r2SCAN+rVV10 gives MgAl2Se4 (R-3m, #166) a bulk modulus of 37 GPa.
r2SCAN gives Ni3AuH (Pm-3m, #221) a shear modulus of 76 GPa and a Young's modulus of 201 GPa.
r2SCAN+U predicts that AgCo5O8 (I-4m2, #119) (remark: the magnetic order is undecided) has a largest atomic moment of 2.50 μB.
r2SCAN gives the (110) face of L21 Ni2FeSn a work function of 4.60 eV.
r2SCAN predicts that Ba2WPN5 (Pm) has a formation energy of -0.99 eV/atom.
r2SCAN gives CsRuO3(ClO3) (R-3m, #166) a largest atomic moment of 0.05 μB, a magnetisation of 0.02 T, a size of the spin polarisation at Fermi level of 72 % and a lead of parallel spins over the best other order of 7 meV per magnetic atom.
r2SCAN+rVV10 predicts that CdBr2Cl3 (P-1, #2) (spin-unpolarized) has a formation energy of -0.72 eV/atom.
r2SCAN gives Mg3MnO4 (R-3m, #166) a gain of a spin spiral over the lowest collinear order of 2.2 meV per magnetic atom, a twist of the spin spiral of 400 ° per nm, a period of the spin spiral of 9 Å and an angle from collinear of the spiral's nearest spins that turn of 60 °.